{"formula": "wurtzite Zn0.67Mg0.33O with Na on 4.17% of the cation sites and compensating vacancies on 2.08% of the O sites", "case": "unstressed single-domain crystal, disorder represented by a single Zn30Mg16Na2O47 quasirandom cell", "xc": "r²SCAN+rVV10", "frozen-ion piezoelectric stress coefficient e33 [C/m²]": -0.41, "relaxed-ion minus clamped-ion piezoelectric constant e33 [C/m²]": 1.95, "clamped-ion elastic stiffness C33 [GPa]": 275}
{"formula": "alpha-quartz SiO2", "sg": "P3221", "case": "As on Si's site next to N on O's site, charge +1, C1 symmetry, local vibrational mode: the only one, an asymmetric Si-N-As stretch, in a phonon gap", "xc": "r2SCAN", "remark": "its lab check passed, but had no case like this", "harmonic wavenumber [1/cm]": 943, "harmonic vibrational frequency with the defect's ¹⁴N replaced by ¹⁵N [1/cm]": 919}
{"formula": "clean Ru(0001)", "case": "ordered monolayer of the alkyne C20H38 (R-C≡CH → RCC* + ½ H2, R = octadecyl), Γ = 5.29 molecules nm⁻², 1/cell", "xc": "rev-vdW-DF2", "remark": "not checked against measurements", "reaction energy per molecule relative to the uncoated surface and gas-phase molecules (negative = favorable) [eV]": -3.87, "ΔE_rxn per unit area (vs uncoated surface + gas, negative if exothermic) [eV/nm²]": -20.5, "work function of the bare surface [eV]": 5.35}
{"formula": "Rh", "sg": "Fm-3m", "case": "B step edge (close-packed, triangular microfacet) on the (111) face, one atomic layer in height, derived from (331) without reconstruction, steps separated by terraces of width 5.4 Å", "xc": "PBEsol", "remark": "such dipoles came out smaller than the few measured ones", "dipole moment per step-edge period μ_step (positive for a work function decrease) [D]": 0.173}
{"formula": "(NH2 + H)/Si(100)-(2×1) with one pair on every dimer and all pairs oriented alike along the row", "case": "loss peak (mostly the scissor of NH2 bonded to Si) in the infrared difference spectrum (after less before, reacting groups only, field normal to the surface, 20 cm-1 line width) of the step N-H* + SiMe3(NMe2) → N-SiMe3* + HNMe2, A_cell = 1.2 nm²", "xc": "r²SCAN+rVV10", "remark": "not checked against measurements; this method's intensities are noisy on Si and Ge, and weak ones by twofold or more; the product may have lower forms", "loss of infrared intensity per cell, expressed as that of a single line of equal height [km/mol]": 32}
{"formula": "Mo_1 on Pd(111)", "xc": "RPBE", "remark": "the same calculation in r2SCAN+rVV10 missed its lab check on metal adatoms; functionals disagree on its spin; the slab's magnetism may be an artefact", "E_ads (vs. isolated atom, negative = bound) [eV]": -3.292}
{"formula": "thermal ALD of CoSi2 on Si-terminated CoSi2(111) from Co(acac)2, then SiH3Cl", "case": "doses: 10 Pa for 2 s then 100 Pa for 10 s, with 5 s purges, acac: acetylacetonate", "xc": "a mean-field microkinetic model on r²SCAN+rVV10//rev-vdW-DF2 (worse than guessing on published processes)", "remark": "this model missed its lab check; growth from the precursor alone may be false; the model has no sink for the precursor's carbon, so any that stays limits growth; the precursor may be bound too weakly, as this method favours another spin; saturation is unsure, as dense layers rebuild the surface; no growth of CoSi2, with solid SiO2 favoured; that may be false, as this functional puts deposition too far uphill; not yet steady", "net per-cycle Co growth at 300 °C [atoms/nm²]": 0.00, "net per-cycle Si growth at 300 °C [atoms/nm²]": 0.0057}
{"formula": "Al-substituted 4H-SiC (P63mc, dopant concentration 7.6×10²⁰ cm⁻³, 1.56% of C positions)", "case": "ordered neutral h-site dopants, 4 Si neighbors, undoped-host lattice (r2SCAN), site sym. 3m, w/o SOC", "xc": "LAK on r²SCAN geometries", "remark": "not checked against measurements; another form is close in energy, and other methods may prefer it", "band velocity relative to the undoped band's (corrected for the array's band folding, valence band, at the level that one hole per dopant would reach)": 0.92, "retained spectral weight of the unfolded valence band at the energy corresponding to one hole per dopant [%]": 81, "share of the band on Al (valence band, at the level that one hole per dopant would reach) [%]": 0.3, "share of the band on the replaced atom before doping (valence band, at the level that one hole per dopant would reach) [%]": 1.2}
{"formula": "the reaction MoO2Br* → MoOBr* + O* on Si-terminated tetragonal MoSi2(112)", "xc": "harmonic transition-state theory on optB88-vdW//rev-vdW-DF2", "remark": "the same calculation in rev-vdW-DF2 missed its lab check on barriers", "log10 k_b (s⁻¹ per site, unit coverages) at 300 °C": 3.0}
{"formula": "YCu4In", "sg": "F-43m", "case": "r2SCAN structure", "xc": "LAK + Boltzmann transport with a constant mean free path", "remark": "the same calculation in r2SCAN missed its lab check; its Fermi surface is small, so slight doping could change this greatly", "low-field ordinary Hall constant at 295 K (positive if hole-like) [×10⁻¹⁰ m³/C]": -70.0}
{"formula": "hafnium atom replacing tungsten next to a missing selenium atom in a free-standing 2H-WSe2 monolayer", "xc": "dielectric-dependent range-separated hybrid r²SCAN", "remark": "such values missed their lab check", "(1−/2−) CTL above the VBM [eV]": 1.85, "(1−/2−) CTL below the CBM [eV]": 0.72, "(-1/-2) transition level referenced to vacuum [eV]": -3.91}
{"formula": "atomic N adsorbate on dimer-reconstructed Ge(100)-(2×1) carrying one H per dimer atom", "case": "coverage 0.78 per nm², reacted: NH (with H from the surface, on Ge)", "xc": "HSE06-D3//r²SCAN+rVV10", "remark": "not checked against measurements; other products may be lower", "E_ads for reactive adsorption from the gas phase (negative if exothermic) [eV]": -3.90}
{"formula": "the reaction Al(N(CH3)2)2(Me-amd)* → Al(N(CH3)2)2* + Me-amd* on Al-terminated RuAl(100)", "case": "Me-amd: N,N'-dimethylacetamidinate", "xc": "harmonic transition-state theory on rev-vdW-DF2", "remark": "this method missed its lab check on barriers; the saddle is mainly another motion than the bond's breaking", "log10 of the rate constant of the forward reaction in s⁻¹ at 200 °C": 6.0, "log10 of the rate constant of the forward reaction in s⁻¹ at 300 °C": 7.4, "log10 of the rate constant of the forward reaction in s⁻¹ at 400 °C": 8.4, "log10 k_b (s⁻¹ per site, unit coverages) at 300 °C": 3.3, "log10 of the reactive uptake coefficient per gas-surface collision at T = 300 °C": 0.0}
{"formula": "*Al(C2H5)3 + *ScCl3 → *Al(C2H5)3Cl + *ScCl2 on the mixed Al/Sc-terminated Al3Sc(111) surface", "xc": "r²SCAN+rVV10//rev-vdW-DF2", "remark": "this method puts whole depositions too far uphill", "reaction energy with each species adsorbed separately [eV]": 1.17}
{"formula": "sinoite (Si2ON2)", "case": "Y at the Si position (YSi)", "xc": "r²SCAN with HSE06 band edges + a polaron self-interaction correction", "remark": "such peaks were too low in GaN; this method missed its lab check on levels", "PL peak position for radiative electron capture by the 0 charge state [eV]": 3.72}
{"formula": "reaction MoCpN(CO)2* → MoCp(CO)2* + N* on Mo(110)", "xc": "RPBE//rev-vdW-DF2", "remark": "the saddle has no imaginary mode on a rigid slab", "E_a from the adsorbed reactant [eV]": 0.82}